| compound | symmetry | case | method | remark | result |
|---|---|---|---|---|---|
| ordered Ge0.25Si0.75 | No. 115 | point defect Ba_Ge, alloy with an ordered atomic arrangement | r²SCAN with HSE06 band edges | such peaks were too low in GaN; this method missed its lab check on levels | emission peak if radiative (hole capture at charge -1) 0.51 eV |
| orthorhombic GeSe | - | point defect Zn_Ge | r²SCAN+rVV10 with HSE06 band edges | such peaks were too low in GaN | emission peak if radiative (hole capture at charge -2) 0.63 eV |
| Si2ON2 | No. 36 | point defect Ce_Si | r²SCAN with HSE06 band edges | such peaks were too low in GaN; not checked against measurements | emission peak if radiative (hole capture at charge -1) 2.92 eV |
| rutile TiO2 | No. 136 | point defect H_i | r²SCAN with HSE06 band edges + a polaron self-interaction correction | such peaks were too low in GaN; not checked against measurements | emission peak if radiative (hole capture at charge 0) 2.55 eV |